Crystal, Space group, System, Functional, V/N [A^3/atom]
TiSi2O6, C222, -0.75% biaxial strain in the (100) plane, optB88-vdW, 15.6
ZrTi2N3, I4/mmm, (001) plane strained biaxially by -1%, PET-MAD-S 1.6 (machine-learned potential), 10.4